DFT results

| Crystal | Symmetry | Case | Method | Result |
|---|---|---|---|---|
| CdGeTeO6 | P312, no. 149 | (11-20) surface plane, t_film = 5.1 Å | r²SCAN | surface energy 1.3 J/m² |
| V3Cr5 | P4/mmm, no. 123 | neutral v_{Cr} (next to 8 V), calculated in a cell of 32 atoms | r²SCAN | mean outward shift of the defect site's first shell of neighbours -0.042 Å; largest shift of a host atom 0.043 Å |